{"formula": "geikielite (MgTiO3)", "sg": "R-3", "experiment": "refractive index = 2.19 (geikielite (hexagonal), mean index)", "xc": "HSE06+BSE", "binding energy E_b of the lowest-energy direct exciton [eV]": 0.934, "lowest dipole-allowed exciton energy [eV]": 4.410, "index of refraction n at a wavelength of 589 nm accounting for electron-hole attraction": 2.227}
{"formula": "N", "sg": "P42/mnm", "xc": "rev-vdW-DF2", "structural energy difference relative to the Immm form [meV atom⁻¹]": -3.34}
{"formula": "Pb2SiO4", "sg": "I4/mmm", "xc": "HSE06", "calculated direct gap E_g,dir [eV]": 2.953, "hole conductivity effective mass (directional harmonic mean) [m_e]": 0.742}
{"formula": "BaAlInSe2Te2", "sg": "Ama2", "xc": "PET-MAD-S 1.6 (machine-learned potential)", "volume per atom [Å3/atom]": 34.3}
{"formula": "SrPbHf2O6", "sg": "Imm2", "case": "uniaxially strained by +2% along [001], zero transverse strain", "xc": "MACE-MPA-0 (machine-learned potential)", "strain energy [meV atom⁻¹]": 4.626, "σ (uniaxial, tension positive) [GPa]": 5.053}
{"formula": "NbPdPt", "sg": "I4mm", "xc": "r2SCAN", "volume per atom [Å3/atom]": 16.1}
{"formula": "SnGe5", "sg": "Imm2", "case": "ε_biax = +3% in the (010) plane", "xc": "r2SCAN", "longest Ge–X distance (X = first-shell neighbor) [Å]": 2.672, "out-of-plane strain normal to (010) [%]": -1.150}
{"formula": "Ag2SnSTe2", "sg": "P3m1", "xc": "SG4", "volume per atom [Å3/atom]": 23.0}
{"formula": "Al4P2AsSb", "sg": "Amm2", "case": "+1.5% biaxial strain in the (001) plane, other dimensions held", "xc": "GFN1-xTB (tight binding)", "strain energy [meV atom⁻¹]": 4.644, "average in-plane stress (tensile positive) [GPa]": 2.157}
{"formula": "Ta2CSi", "sg": "Pmn21", "xc": "PBEsol", "compression modulus [GPa]": 204}
{"formula": "PdCuGa2", "sg": "P4/mmm", "xc": "AM05", "near-Fermi-level density of states (DOS, window half-width ≈ 0.2 eV) [states/eV per atom]": 0.231, "mean Fermi velocity ⟨v_F⟩ [10⁵ m/s]": 10.54}
{"formula": "BaInBi", "sg": "P3m1", "xc": "PET-MAD-S 1.6 (machine-learned potential)", "elastic modulus C44 [GPa]": 22.62, "Poisson's ratio from the Hill-averaged bulk and shear moduli": 0.315, "polycrystalline longitudinal sound velocity [km/s]": 2.718, "isotropic aggregate V_S [km/s]": 1.412, "elastic Debye temperature θ_D [K]": 140.5}
{"formula": "SrMgAuAg", "sg": "R3m", "xc": "MS-PBEl", "near-Fermi-level density of states (DOS, window half-width ≈ 0.2 eV) [states/eV per atom]": 0.454, "mean Fermi velocity ⟨v_F⟩ [10⁵ m/s]": 7.426}
{"formula": "CsCo2P2", "sg": "I4/mmm", "case": "uniaxial strain ∥ [001]: +0.8%", "xc": "PET-OMat-S (machine-learned potential)", "remark": "without LO-TO splitting", "highest-frequency Γ mode without LO–TO splitting [cm-1]": 377}
{"formula": "GaScGe2O7", "sg": "C2", "xc": "r2SCAN+D3(BJ)", "calculated direct gap E_g,dir [eV]": 4.234}
{"formula": "MnFe2Co3", "sg": "P4/mmm", "case": "-1.2% biaxial strain in the (110) plane", "xc": "r2SCAN", "remark": "without LO-TO splitting", "highest-frequency Γ mode without LO–TO splitting [cm-1]": 335}
{"formula": "KNaCu2Se2", "sg": "P-3m1", "xc": "PBEsol", "G_VRH [GPa]": 24.27, "E_VRH [GPa]": 61.08, "elastic modulus C11 [GPa]": 119.2, "elastic modulus C12 [GPa]": 49.37, "elastic modulus C13 [GPa]": 15.98, "elastic modulus C33 [GPa]": 42.37}
{"formula": "RbLaSeTe", "sg": "R3m", "xc": "HSE06", "calculated E_g [eV]": 2.46}
{"formula": "SrPb3S4", "sg": "R-3m", "xc": "LDA", "volume per atom [Å3/atom]": 25.6}
{"formula": "Zr2HgN", "sg": "Cmcm", "xc": "PBEsol", "formation energy per atom [eV/atom]": -1.19}
{"formula": "Mg6CdO7", "sg": "R-3m", "case": "on the lattice of Mg6ZnO7", "xc": "HSE06", "calculated direct gap E_g,dir [eV]": 4.444}
{"formula": "Cd2GaBiO6", "sg": "R3", "case": "cell parameters taken from Cd2AlBiO6", "xc": "PBE0+SOC", "calculated direct gap E_g,dir [eV]": 2.580}
{"formula": "K2LiSb", "sg": "F-43m", "xc": "LDA", "electron effective mass m* [m_e]": 0.13}
{"formula": "Zr4CoPd", "sg": "P4/mmm", "xc": "EAM (force field)", "G_VRH [GPa]": 34.06, "E_VRH [GPa]": 93.55, "elastic modulus C11 [GPa]": 145.8, "elastic modulus C12 [GPa]": 99.39, "elastic modulus C13 [GPa]": 120.0, "elastic modulus C33 [GPa]": 145.5}
{"formula": "RhCu2Al3", "sg": "P-3m1", "xc": "PBEsol", "compression modulus [GPa]": 158}
{"formula": "BaSrCa2Ge2", "sg": "Pmn21", "xc": "HSE06", "density ρ [g/cm^3]": 3.855, "average nearest-neighbor distance ⟨d_NN⟩ [Å]": 3.180, "lattice parameter a [Å]": 5.028, "b lattice parameter [Å]": 8.366, "c-axis length [Å]": 9.222, "mean bond length between the Ge site and its 9 nearest neighbours [Å]": 3.360}
{"formula": "ordered Sr0.5Ba0.5O2", "sg": "C2", "case": "cell parameters taken from SrCaO4", "xc": "PBEsol", "remark": "doubtful: this method may have relaxed the cell to another structure than the given one", "lowest zone-centre optic mode frequency (negative when imaginary) [cm-1]": 80.23, "orientationally averaged electronic relative permittivity ε_r,∞": 3.867}
{"formula": "LiInS2", "sg": "P-4m2", "experiment": "LiInS2 (Pna21): band gap = 3.59 eV (298 K)", "xc": "r2SCAN+SOC", "calculated E_g [eV]": 2.34}
{"formula": "TiIrPtAu", "sg": "Pmmm", "xc": "HSE06", "lowest zone-centre optic mode frequency (negative when imaginary) [cm-1]": 64.16}
{"formula": "YScIn2N4", "sg": "C2/m", "xc": "MACE-MPA-0 (machine-learned potential)", "lowest zone-centre optic mode frequency (negative when imaginary) [cm-1]": 95.79}
{"formula": "Na2LiO3", "sg": "Cm", "xc": "r2SCAN", "formation energy per atom [eV/atom]": -1.24}
{"formula": "CsAgI2", "sg": "P4/nmm", "xc": "r2SCAN+D4", "volume per atom [Å3/atom]": 42.4}